First-principles data

We ran DFT-r2SCAN on HfZrO [P3m1, #156] and found that its volume is 16 Å³/atom. When Sr4Ag2Zn [R-3m, #166] is calculated with DFT-r2SCAN, the volume is 34 Å³/atom.